Calculated properties

Calculations on FrCrSe2O8 (space group R-3, rhombohedral) with r2SCAN+U yield a field gradient Vzz (Se) of -6.34 ×10²¹ V/m² and a field gradient's asymmetry (Se) of 0.00. With r2SCAN+rVV10, we obtain for Rb2Se2S (space group Cmc21, orthorhombic) a field gradient Vzz (Se) of 62.9 ×10²¹ V/m², a field gradient's asymmetry (Se) of 0.05, a field gradient Vzz (S) of -27.7 ×10²¹ V/m², a field gradient's asymmetry (S) of 0.45, a quadrupole coupling size (S) of 46.4 MHz and a highest NQR line (S) of 24.0 MHz. With DFT (r2SCAN), we obtain for Rh2MgY (space group P4/mmm, tetragonal) a field gradient Vzz (Y) of -2.37 ×10²¹ V/m², a field gradient's asymmetry (Y) of 0.00, a field gradient Vzz (Mg) of 0.12 ×10²¹ V/m², a field gradient's asymmetry (Mg) of 0.00, a quadrupole coupling size (Mg) of 0.559 MHz and a highest NQR line (Mg) of 0.168 MHz. Calculations on Zn3MnHf4 (space group P4/mmm, tetragonal) with DFT (r2SCAN) yield a field gradient Vzz (Mn) of 1.30 ×10²¹ V/m², a field gradient's asymmetry (Mn) of 0.00, a quadrupole coupling size (Mn) of 10.4 MHz and a highest NQR line (Mn) of 3.12 MHz. With DFT (r2SCAN), we obtain for Ru5V6Ta (space group Immm, orthorhombic) a field gradient Vzz (Ta) of 3.34 ×10²¹ V/m², a field gradient's asymmetry (Ta) of 0.44, a quadrupole coupling size (Ta) of 256 MHz and a highest NQR line (Ta) of 53.7 MHz. With DFT (r2SCAN), we obtain for IrNi4Sc (space group F-43m, cubic) a field gradient Vzz (Sc) of 0.00 ×10²¹ V/m², a field gradient Vzz (Ni) of 1.29 ×10²¹ V/m², a field gradient's asymmetry (Ni) of 0.00, a quadrupole coupling size (Ni) of 5.04 MHz, a highest NQR line (Ni) of 2.52 MHz and a field gradient Vzz (Ir) of 0.00 ×10²¹ V/m². Calculations on La6GeP4 (space group Cmcm) with r2SCAN+rVV10 yield a field gradient Vzz (Ge) of -6.37 ×10²¹ V/m², a field gradient's asymmetry (Ge) of 0.57, a quadrupole coupling size (Ge) of 30.2 MHz and a highest NQR line (Ge) of 4.89 MHz. With r2SCAN+rVV10, we obtain for CaBrCl (space group P21/m) a field gradient Vzz (Ca) of 1.16 ×10²¹ V/m², a field gradient's asymmetry (Ca) of 0.02, a quadrupole coupling size (Ca) of 1.15 MHz, a highest NQR line (Ca) of 0.246 MHz, a field gradient Vzz (Br) of -2.72 ×10²¹ V/m² and a field gradient's asymmetry (Br) of 0.44. Calculations on Sc4MgRuGa2 (space group R-3m) with DFT (r2SCAN) yield a field gradient Vzz (Mg) of -0.78 ×10²¹ V/m², a field gradient's asymmetry (Mg) of 0.00, a quadrupole coupling size (Mg) of 3.74 MHz, a highest NQR line (Mg) of 1.12 MHz, a field gradient Vzz (Ru) of 6.37 ×10²¹ V/m² and a field gradient's asymmetry (Ru) of 0.00. Calculations on Fe2Mn4P3 (space group Amm2, orthorhombic) with DFT (r2SCAN) yield a field gradient Vzz (Fe) of -3.77 ×10²¹ V/m² and a field gradient's asymmetry (Fe) of 0.28. With DFT (r2SCAN), we obtain for Ba5Ni (space group Cm) a field gradient Vzz (Ni) of -3.95 ×10²¹ V/m², a field gradient's asymmetry (Ni) of 0.02, a quadrupole coupling size (Ni) of 15.5 MHz and a highest NQR line (Ni) of 7.73 MHz. Calculations on MgFeRh2C (space group P4/mmm) with DFT (r2SCAN) yield a field gradient Vzz (Mg) of -0.72 ×10²¹ V/m², a field gradient's asymmetry (Mg) of 0.00, a quadrupole coupling size (Mg) of 3.45 MHz, a highest NQR line (Mg) of 1.04 MHz, a field gradient Vzz (Fe) of -11.4 ×10²¹ V/m² and a field gradient's asymmetry (Fe) of 0.00.